Computed values

transition-state theory on HSE06-D3(BJ)//r2SCAN+rVV10 predicts that the reaction [C2H3O2]* + HfCp2Me2 → Me* + [C2H3O2]Hf(C5H5)2Me (HfCp2Me2 = bis(cyclopentadienyl)dimethylhafnium) at a full inhibitor layer of acetic acid (bound by AcOH + OH* → C2H3O2* + H2O; 3.4 per nm²), less one molecule per cell, on a-SiO2 with a surface OH coverage of 4.1 per nm² (1.45 nm² supercell, gas pressure 10 Pa) (remark: not checked against measurements; from a constrained structure, not a true saddle; one patch of a glass that a learned potential made; the slab has a lower form; the true top may be higher; with estimated vibrations) has a log10 of the net rate per site in s⁻¹ at 150 °C, for this reaction in the absence of competing ones of -14.2, a log10 of the net rate per site in s⁻¹ at 250 °C, for this reaction in the absence of competing ones of -11.8 and a log10 of the net rate per site in s⁻¹ at 350 °C, for this reaction in the absence of competing ones of -10.2.